Simulation summary

According to r2SCAN, V3Ta2Al in #123 (lattice fixed to that of V3W2Al) has a ⟨dNN⟩ of 2.644 Å and an average of the 14 shortest interatomic distances from the Ta site of 2.849 Å.

According to PBEsol, Re3Fe7Ni2Pd2 in P4mm (on the lattice of Mn3Fe7Ni2Pd2) has a ⟨dNN⟩ of 2.476 Å and an average of the 12 shortest interatomic distances from the Re site of 2.538 Å.

At the HSE06 level, RbCuMnTe2 in I-4m2 (+2.4% uniaxial strain along [001], other dimensions held) shows a ⟨dNN⟩ of 2.976 Å, a minimum first-shell distance around Mn of 2.750 Å and a longest Mn–neighbour distance in the first coordination sphere of 3.120 Å.

According to r2SCAN, Sr2AuSbO6 in #12 (lattice fixed to that of Sr2AuBiO6) has a ⟨dNN⟩ of 2.092 Å and an average of the 6 shortest interatomic distances from the Sb site of 2.027 Å.

According to PBEsol, In3Te2S2 in #12 (lattice fixed to that of Y3Te2S2) has a ⟨dNN⟩ of 2.760 Å and an average In-site bond length (first coordination sphere) of 2.655 Å.

According to PBEsol, Gd2BiO2 in #139 (under +3% shear between [001] and [100]) has a ⟨dNN⟩ of 2.489 Å, a minimum first-shell distance around Gd of 2.240 Å and a longest Gd–neighbour distance in the first coordination sphere of 2.244 Å.

According to r2SCAN, W4Ta3ReSn4 in #38 (lattice fixed to that of W4ReMo3Sn4) has a ⟨dNN⟩ of 2.729 Å and an average of the 13 shortest interatomic distances from the Ta site of 2.941 Å.

According to r2SCAN+rVV10, Al2CuInO5 in #156 (lattice fixed to that of Sc2CuInO5) has a ⟨dNN⟩ of 2.073 Å and an average of the 3 shortest interatomic distances from the Al site of 1.954 Å.